DFT results

Within PBEsol on HSE06 geometries, aluminum-site potassium (KAl) in 2H-aluminum nitride (charge -1, spin 1/2, about Cs symmetry, nucleus: N with 3 Al at 1.88 to 1.91 Å and 1 K at 2.29 Å, with the most spin) is found to have an isotropic part of the nitrogen-14 hyperfine tensor of 15.1 MHz, an axial part b of the ¹⁴N hyperfine interaction (A∥ = a_iso + 2b) of 28.2 MHz, a quadrupolar coupling constant CQ for nitrogen-14 of 3.40 MHz and a local spin population from Voronoi analysis of 0.594 electrons.

The reaction O-Zr(C5H5)(NMe2)2* + H2O2 → O-Zr(C5H5)(NMe2)(OOH)* + HNMe2 (co-reactant's ligand exchange; following O-H* + ZrCp(NMe2)3 → O-Zr(C5H5)(NMe2)2* + HNMe2; the grafted Zr is bonded to one O of the surface) on α-cristobalite SiO2(101) with 4.9 single silanols per nm² (1.63 nm² cell) was studied in r²SCAN+rVV10, where its Hirshfeld atomic charge q of the N reaction center at the transition state equals -0.21 e, its vacuum-referenced highest occupied level of the reacted slab once any volatile product has desorbed equals -5.66 eV, its E_LUMO − E_vac of the slab after reaction, with any gaseous byproduct removed equals -1.70 eV and its net change over the step in the simulation cell's out-of-plane dipole (positive outwards, initial surface to final surface, any gas-phase product removed) equals -0.18 e Å.

Within r2SCAN, an O atom (bonded to 4 Zn; 3.95 Å from the defect) at interstitial H (charge +1; as a hydroxyl; nearest metals Zn at 2.4 Å, Zn at 2.4 Å, Zn at 2.4 Å, Ga at 2.6 Å and Zn at 2.8 Å) in amorphous gallium-zinc oxide (1:2 Ga:Zn) (remark: such values missed their lab check; a learned potential made the glass; includes a lasting rearrangement of the glass) is found to have a ¹⁷O quadrupole coupling constant (C_Q) of 1.84 MHz and an electric-field-gradient (EFG) asymmetry η of 0.21.

Tin-site nickel (NiSn) in rutile tin dioxide (charge +1, spin 1/2, about C2v symmetry, nucleus: O with 1 Ni at 1.85 Å and 2 Sn at 2.11 Å, 3.78 Å from the atom with the most spin) was studied in HSE06, where its ¹⁷O principal hyperfine coupling constant (smallest in magnitude) equals 0.84 MHz, its intermediate-magnitude principal value of the ¹⁷O hyperfine tensor equals 3.73 MHz, its principal component of A(¹⁷O) with the largest absolute value equals 10.1 MHz and its core correction A1c to the ¹⁷O Fermi-contact hyperfine coupling equals -1.09 MHz.

Within B2GP-PLYP-D3(BJ)//ωB97X-D3(BJ), the gas-phase dissociative electron attachment e⁻ + FeCp(SiH3)(CO)2 → Fe(SiH3)(CO)2⁻ (rearranged) + Cp (remark: not checked against measurements; the double hybrid and the other functionals disagree) is found to have a 0 K thermochemical threshold energy of 4.09 eV.

Within r²SCAN+rVV10, the band of the Hf-O stretch of OH bonded to two Hf (the higher in wavenumber of 2 such; 2 modes per cell) at the reacting site after the step O-HfCl3* + H2O → O-HfCl2(OH)* + HCl (earlier: HfCl4 binds at O-H and loses Cl as HCl) on amorphous HfO2 with 6.7 OH per nm² (1.2 nm² cell) (remark: one small patch, and a learned potential made the glass; the product may have lower forms; less sure, as it couples to atoms that were held) is found to have a relative contribution of the named vibration to the band of 73 %.

Within transition-state theory with Eckart tunneling on PBE0-D3(BJ)//ωB97X-D3(BJ), the gas-phase formation of In(NH₂)₃ and CH₄ from In(CH₃)(NH₂)₂ and NH₃ by protonolysis (remark: the same calculation in ωB97M-V missed its lab check on rates) is found to have a log10 rate constant (cm3 molecule-1 s-1, 100 °C, high-P limit) of -26.1, a log10 rate constant (cm3 molecule-1 s-1, 200 °C, high-P limit) of -23.6, a log10 rate constant (cm3 molecule-1 s-1, 300 °C, high-P limit) of -21.9 and a log10 rate constant (cm3 molecule-1 s-1, 400 °C, high-P limit) of -20.6.

Within r²SCAN+rVV10, the band of the N-C stretch of CH3 bonded to N (mixed with the C-C stretch of CH3 bonded to C; the lower in wavenumber of 2 such; 3 modes per cell) at the reacting site after the step Hf(NEtMe)4 → Hf(NEtMe)3* + NEtMe* on unpassivated Si(100) reconstructed into asymmetric dimers with p(2×2) periodicity (slab model with a cell area of 1.2 nm²) (remark: the product may have lower forms) is found to have an average length of the bonds undergoing the stretching vibration of 1.464 angstrom, a longitudinal Cartesian force constant between the bonded atoms of 18.3 eV/Å² and a relative contribution of the named vibration to the band of 41 %.

Within PBEsol on HSE06 geometries, F on O's site next to La on Zr's site in HfZrO4 (space group Pc) (polar orthorhombic phase, Hf and Zr in alternate (001) planes, charge -1, spin 1/2, on the O site with 1 Hf and 2 Zr at a mean 2.11 Å, about C1 symmetry, nucleus: La with 7 O at 2.21 to 2.91 Å and 1 F at 2.45 Å, part of the defect, 4.02 Å from the atom with the most spin) (remark: this charge is never the stable one) is found to have a local spin population from Voronoi analysis of 0.002 electrons.

Within r²SCAN on HSE06 geometries, an iridium interstitial defect (Irᵢ) in beta-silicon nitride (charge 0, spin 1/2, about C1 symmetry, nucleus: N with 3 Si at 1.73 to 1.74 Å, 3.18 Å from the atom with the most spin) (remark: in a test radical the isotropic part was over 25% off the all-electron value) is found to have an isotropic part of the nitrogen-14 hyperfine tensor of 2.30 MHz and an axial part b of the ¹⁴N hyperfine interaction (A∥ = a_iso + 2b) of 0.69 MHz.

a near-interface O vacancy with added NH, for a-ZrO₂ on a-Al₂O₃ (0.1 Å deep in a-Al₂O₃, measured from interface 1) was studied in r2SCAN (remark: one site in one model; shallow levels aren't counted), where its most stable defect charge state with the Fermi energy at the amorphous ZrO₂ valence-band edge equals 2 e and its q(EF = E_CBM), a-ZrO₂ equals 0.00 e.

An O atom (bonded to 1 In and 3 Zn; 3.06 Å from the defect) at an O vacancy with one H 4.1 Å away (charge -1; as H on metal; the missing O was bonded to 1 In and 3 Zn; the metals nearest to the vacant site are In at 1.4 Å, Zn at 1.8 Å, Zn at 2.1 Å, Zn at 2.7 Å and Zn at 3.3 Å) in amorphous indium-zinc oxide (1:3 In:Zn) was studied in LAK on r²SCAN geometries (remark: such values missed their lab check; a learned potential made the glass; it may ionize in a larger cell; metals trap two of the electrons, and in HSE06 such forms are almost never as stable as charge +1), where its ¹⁷O quadrupole coupling constant (C_Q) equals -1.41 MHz.

a single Ag adatom on Ge(100)-(2×1), with one H on each dimer atom was studied in r²SCAN+rVV10 (remark: it lies within the top layers, so is no ordinary adatom; may depend on the cell and k-mesh), where its nearest-neighbor Ge distance at the lowest-energy site equals 2.79 angstrom, its zad − z_top(clean) at the lowest-energy site equals -1.80 angstrom, its Bader charge q in the most favorable site equals 0.06 e and its abs(μ_spin) on the adatom (Hirshfeld, lowest site) equals 0.00 Bohr magnetons.

Within r²SCAN+rVV10//rev-vdW-DF2, Al(CH₃)₂Cl(a) → Al(CH₃)₂(a) + Cl(a) on Al-terminated Al₃Ti(110) predosed to a coverage of 6.4 I atoms/nm² (periodic surface cell of 1.4 square nanometres) (remark: the same calculation in rev-vdW-DF2 missed its lab check on clean surfaces' barriers; the layer has a lower arrangement that the search missed; the saddle has no imaginary mode on a rigid slab; the surface itself rearranges; counts from the reactant's rearranged layer; the top may be too high, as its layer is in a higher form than the reactant's) is found to have an energy of the activated complex relative to the reactant in the gas phase of 0.19 eV.

Within LAK on r²SCAN geometries, a Ga atom (bonded to 5 O; 3.11 Å from the defect) at interstitial H (charge +1; as a hydroxyl; nearest metals Ga at 2.5 Å, Ga at 2.6 Å, Ga at 2.6 Å, Ga at 3.1 Å and Ga at 3.2 Å) in amorphous indium gallium zinc oxide with an atomic ratio of In:Ga:Zn = 1:4:1 (remark: such values missed their lab check; a learned potential made the glass; the sign means little, as η is near 1) is found to have a quadrupole interaction constant C_Q of the ⁷¹Ga nucleus of 10.7 MHz.

Within PBEsol on r²SCAN geometries, carbon-site iridium (IrC) in WC (tungsten carbide) (space group P6̄m2) (remark: not checked against measurements) is found to have a defect formation energy of dissolved Ir, carbon chemical potential from diamond, Ir from its bulk of 8.18 eV.